Calculated properties

Task: estimate the binary-encounter-Bethe (BEB) theory on G0W0 levels//ωB97X-D3(BJ) result for gaseous Mo(C6H6) (name: (benzene)molybdenum) (remark: not checked against measurements).
Answer: total electron impact ionisation cross-section at 8 eV 1.78 Å², total electron impact ionisation cross-section at 10 eV 3.63 Å², total electron impact ionisation cross-section at 12 eV 5.66 Å², total electron impact ionisation cross-section at 15 eV 8.92 Å², total electron impact ionisation cross-section at 20 eV 13.8 Å² and total electron impact ionisation cross-section at 30 eV 20.1 Å²